DFT (PBEsol) predicts that intermetallic Ni8InAu3Zn4 (Immm) (remark: doubtful: the cell and its end members may not have kept one structure) has an energy of mixing from Ni2AuZn and Ni2InZn in the I4/mmm structure of -7.419 meV/atom.

DFT (r2SCAN) gives intermetallic Ni8In3AuZn4 (Immm) (remark: doubtful: the cell and its end members may not have kept one structure) an energy of mixing from Ni2AuZn and Ni2InZn in the I4/mmm structure of 0.880 meV/atom.